First-principles data

At the DFT (r2SCAN) level, RaAlBO₃F₂ (P-62c) shows a theoretical least direct gap of 6.82 eV.